hexagonal Ti4SiC2S [P-6m2, #187] by PBEsol => bulk modulus 184 GPa
orthorhombic MnFe2Co3 [Cmmm, #65] by PBEsol => bulk modulus 198 GPa
rhombohedral CdGaAsS [R3m, #160] by PET-MAD-S 1.6 (machine-learned potential) => bulk modulus 61 GPa
tetragonal Pd4Au3Sn [I4/mmm, #139] by PBEsol => bulk modulus 179 GPa
monoclinic Cu8TiPt2 [Cm, #8] by EAM (force field) => bulk modulus 132 GPa
monoclinic MgCu2SiS2TeSe [Cm, #8] by PBEsol => bulk modulus 69 GPa
trigonal La2Fe3 [P-3m1, #164] by PET-OMat-S (machine-learned potential) (remark: doubtful: it relaxed to a cell whose proportions differ from the given one's by over 8%) => bulk modulus 35 GPa
monoclinic Hf3Pt2Se10 [C2/m, #12] by PET-MAD-S 1.6+D3(BJ) (machine-learned potential) => bulk modulus 31 GPa
La5GaSe4 [I4/m] by PBEsol => bulk modulus 70 GPa
NaLiRa2Ag2As4 [C222] by PET-MAD-S 1.6 (machine-learned potential) => bulk modulus 46 GPa
Fe5Co6Al [Immm] by EAM (force field) => bulk modulus 173 GPa
monoclinic La2YBiTe2 [C2, #5] by PBEsol => bulk modulus 61 GPa
orthorhombic Hf2WTiO8 [Imm2, #44] by PBEsol => bulk modulus 229 GPa
orthorhombic NiHfAs2 [Pnma, #62] by SevenNet-0 (machine-learned potential) => bulk modulus 118 GPa
monoclinic Na2ScSbS4 [P2/m, #10] by PBEsol => bulk modulus 51 GPa
orthorhombic LiSi2As3 [Imm2, #44] by PBEsol => bulk modulus 55 GPa
Ba2Zn6In [P-3m1] by PBEsol => bulk modulus 46 GPa
triclinic ZnCdSnGeAs4 [P1, #1] by MACE-MPA-0 (machine-learned potential) => bulk modulus 55 GPa
orthorhombic Ti6AuGa5 [Immm, #71] by PET-MAD-S 1.6 (machine-learned potential) => bulk modulus 118 GPa
tetragonal AgZn2GaO4 [I-42m, #121] by SevenNet-0 (machine-learned potential) => bulk modulus 118 GPa
Sc2Mn2CSi2 [I4/mmm] by PET-OMat-S (machine-learned potential) => bulk modulus 145 GPa
Ni5Si2 [Cccm] by PBEsol => bulk modulus 222 GPa
monoclinic In4Al4P6SbAs [Cm, #8] by PET-MAD-S 1.6 (machine-learned potential) => bulk modulus 66 GPa
monoclinic ZnInGaSnN4 [Pm, #6] by PBEsol => bulk modulus 147 GPa